First-principles data

Within DFT (r2SCAN), a Ga atom (bonded to 4 O; 3.32 Å from the defect) at an O vacancy holding two H (charge 0; as two H on metals; the missing O was bonded to 3 In and 1 Ga; nearest metals In at 1.9 Å, In at 2.1 Å, Ga at 2.4 Å, In at 2.5 Å and In at 3.9 Å) in In-Ga-O in the amorphous phase (In:Ga at. ratio 1:1) (remark: not checked against measurements; a learned potential made the glass; with the core hole its sign may differ) is found to have an initial-state ΔBE(Ga 1s) vs. the Ga mean in the defect-free film of 0.20 eV and a Ga 1s BE shift (initial state only, same atom, defective minus pristine) of 0.06 eV.
grain boundary diffusion of Hf along the Σ5 (310)[001] symmetric tilt grain boundary in fcc Rh was studied in DFT-PBEsol (remark: the same calculation in r2SCAN missed its lab check), where its energy penalty for substitutional occupancy by Hf relative to its most stable state there equals 0.00 eV, its energy of the Hf–vacancy complex on Rh sites above the most stable Hf configuration there equals 1.35 eV and its relative energy of the Hf interstitial or interstitialcy, referenced to the most stable Hf state there equals 0.94 eV.
The band of the antisymmetric C-H stretch of CH3 bonded to N (the higher in wavenumber of 2 such; 2 modes per cell) at the reacting site after the step O-Mo(NMe2)3* → O-MoH(NMe2)2* + MeN=CH2 (earlier: Mo(NMe2)4 binds at O-H and loses NMe2 as HNMe2) on Q³ α-cristobalite SiO2(101) surface (4.9 SiOH nm⁻²) (1.6 nm² cell) was studied in r2SCAN+rVV10 (remark: such values missed their lab check in r2SCAN+rVV10; the product may have lower forms), where its harmonic freq. (intensity-weighted avg.) equals 3127 cm^-1, its anharmonic vibrational frequency in the Morse approximation equals 2999 cm^-1 and its harmonic wavenumber with deuterium substituted for hydrogen equals 2316 cm^-1.
An O atom (bonded to C and Sn) of intact adsorbed Sn(OMe)4 on bare Cu(111) (coverage 1.14 per nm²) was studied in r2SCAN ΔSCF on r2SCAN+rVV10 geometries (remark: not checked against measurements; partly dissociated, with a bond stretched by over 18%), where its initial-state part of the O 1s shift (relative to O bonded to C and Sn in gaseous Sn(OMe)4, after adding the adsorbate-free surface's work function) equals 0.21 eV.
aqueous H2O attack on the Si-O bond of the Si(CH2CH2CF3)(CH3)2-OSiH3 cluster (silylated oxide or low-k film model) (3 further explicit waters, in pure water, associative path) was studied in PBE0-D3(BJ)/SMD//B3LYP-D4 (remark: this method missed its lab check; the change with temperature is unreliable), where its log10 of the pseudo-first-order Eyring rate constant per bond in s⁻¹ at 80 °C in pure water equals -10.8 and its log10 of the pseudo-first-order Eyring rate constant per bond in s⁻¹ at 160 °C in pure water equals -8.1.
Substitutional Sr on the Hf site paired with substitutional N on the O site in monoclinic HfO2 (#14) (in its lowest form at each charge) was studied in DD-r2SCAN (remark: not checked against measurements), where its charge-state transition level (3+/2+) referenced to the VBM equals 1.29 eV, its rate of change with pressure of ET − EV for the (+3/+2) level equals -8 meV/GPa and its pressure coefficient of EC − ε(+3/+2) equals 16 meV/GPa.
Nb diffusing by the vacancy mechanism in Ni3Si (#221) (on Ni's site, paired with a vacancy of Ni) was studied in PBEsol on r2SCAN geometries (remark: the same calculation in r2SCAN missed its lab check; an upper bound), where its Ea for diffusion at constant cv equals 0.70 eV.
Substitutional Zr on the Al site paired with substitutional Ti on the Al site in wurtzite AlN (charge -2, atom: Zr with 5 N at 2.09 to 2.62 Å and 1 Ti at 2.60 Å, part of the defect) was studied in PBEsol ΔSCF on r2SCAN geometries (remark: such values missed their lab check, which had only other elements), where its Zr 3d XPS chemical shift vs. Zr on the Al site (q = +1) equals -4.39 eV.